DFT results

Formula; Space group; System; Theory; Remark; Result
U2RhC2(001); I4/mmm; t_film = 18.5 Å; GGA-PBEsol; -; "DOS near EF (about ±0.2 eV) 1.643 states/eV per atom; spin polarization near the Fermi level 57.07 %; maximum atom-resolved spin moment 0.996 μ_B"
Co8In(001); I4/mmm; t_film = 5.3 Å; r²SCAN; -; "DOS near EF (about ±0.2 eV) 0.637 states/eV per atom; spin polarization near the Fermi level -51.09 %; maximum atom-resolved spin moment 2.010 μ_B"
La3Ti2N6(101); I4/mmm; t_film = 7.7 Å; GGA-PBEsol; -; DOS near EF (about ±0.2 eV) 0.318 states/eV per atom
V2FePt6; P-62m; -; r²SCAN; not the ground state; "DOS near EF (about ±0.2 eV) 0.675 states/eV per atom; spin polarization near the Fermi level -6.93 %; maximum atom-resolved spin moment 3.289 μ_B"
Sc5Ru4In(110); P4/mmm; t_film = 6.8 Å; GGA-PBEsol; -; DOS near EF (about ±0.2 eV) 0.985 states/eV per atom
Cr8Ru5; -; (10-11) surface slab, ≈8 Å thick, Cr → Mo substitution at the outermost Cr sites; HISS; -; DOS near EF (about ±0.2 eV) 0.627 states/eV per atom
ScZr2Fe; -; (001) surface slab, ~8 Å thick, indexed on the ordered crystal's axes, outermost Fe replaced by Co; GGA-PBEsol; -; "DOS near EF (about ±0.2 eV) 1.353 states/eV per atom; spin polarization near the Fermi level -1.44 %; maximum atom-resolved spin moment 0.447 μ_B"
L10 CoNi(110); -; t_film = 5.1 Å; GGA-PBEsol; -; "DOS near EF (about ±0.2 eV) 1.583 states/eV per atom; spin polarization near the Fermi level -78.15 %; maximum atom-resolved spin moment 1.889 μ_B"